Computed values

Pt2RuSc3 (No. 164) / DFT-PBEsol (remark: doubtful: the cell is unstable against strain in DFT) / elastic tensor component C11 215.1 GPa / elastic tensor component C12 144.4 GPa / elastic tensor component C13 110.7 GPa / elastic tensor component C33 248.2 GPa / elastic tensor component C44 10.23 GPa
Pt2Co5 (No. 12), (001)-oriented surface, thickness t = 17.1 Å / DFT-r2SCAN (remark: doubtful: it includes the strain energy of another functional's geometry) / surface formation energy 2.0 J m⁻²
BaVF6 (R-3m), (11-20) surface, 7.4 Å film / DFT-PBEsol / magnetic moment per atom 0.1 Bohr magnetons per atom
Rh7Sc3P4 (No. 12), neutral vacancy on the scandium sublattice (14-fold site), simulation box of 28 atoms / DFT-PBEsol / density of states within about 0.4 eV of the Fermi energy 0.509 states/eV per atom
MnScSi, (100) slab, ca. 8 Å thick, in the ordered crystal's own setting / DFT-HSE06 / density of states within about 0.2 eV of the Fermi energy 0.417 states/eV per atom / spin polarization P close to the Fermi level 0.52 % / largest on-site spin moment 3.641 Bohr magnetons
Ba2ScTiO6 (Fm-3m) / DFT-PBEsol / volume 13 A^3/atom
CdCu2SiS3Se (No. 8), (010)-oriented surface, thickness t = 15.5 Å / DFT-HSE06 / valence band maximum below the vacuum level 6.4 eV
TaCoBa2O6 (No. 225), tungsten at the tantalum position, site fraction 1/4 / DFT-PBEsol / substitution energy E_sub 2.6 eV
Mn2WReTa4 (No. 25) / DFT-HSE06 / K_0 264 GPa
CsKTe3 (Cmc21) / DFT-HSE06 / electron effective mass m* 0.43 m_0
4H-carborundum, (10-10)-oriented surface, d_slab = 8.0 Å, hydrogen termination / DFT-HSE06 / computed VBM–CBM gap 3.8 eV [lab value: bulk SiC (4H, P63mc): band gap = 3.26 eV (below 5 K)]
Y2Ni2O7 (Fd-3m) / DFT-HSE06 / computed largest E_g near the Fermi energy 1.686 eV / computed occupied-unoccupied gap 1.686 eV
CaGeSeO6 (No. 149), (11-20)-oriented surface, thickness t = 4.9 Å / r2SCAN+D3(BJ) / valence band maximum below the vacuum level 6.8 eV
Ir2Hf2Ca (No. 139), (100)-oriented surface, thickness t = 6.6 Å / r2SCAN+SOC / work function Φ 3.8 eV
Ge7C (Imm2), Mn substituting for Ge (site 5 of 7), 1 in 28 / TASK (remark: doubtful: the moment doesn't fit the electron count, so bands are partly filled on this k-mesh) / computed occupied-unoccupied gap 0.000 eV
Zr2WVC4, (11-20) film, about 8 Å thick, with Nb for the outermost Zr / DFT-PBEsol (remark: doubtful: the cells may differ in a second way, such as a distortion that only some of them made, so their differences needn't come from the stated change) / distance from a substituent to the closest unsubstituted atom of the slab 2.001 Å